First-principles data

crystal	space group	theory	theoretical bandgap [eV]
RhAcH6	R-3m	DFT-HSE06	3.20